compound	symmetry	system	method	remark	result
InAs	F-43m	under isotropic tensile stress	r²SCAN	-	negative pressure −P at an average linear strain of 0.8% 1.30 GPa; negative pressure −P at an average linear strain of 2% 2.98 GPa; negative pressure −P at an average linear strain of 4% 5.12 GPa; negative pressure −P at an average linear strain of 6% 6.62 GPa; negative pressure −P at an average linear strain of 8% 7.64 GPa; negative pressure −P at an average linear strain of 10% 8.27 GPa
Ru	Fm-3m	in hydrostatic tension	RPBE	past the first instability in r2SCAN	negative pressure −P at an average linear strain of 16% 41.3 GPa; negative pressure −P at an average linear strain of 18% 40.1 GPa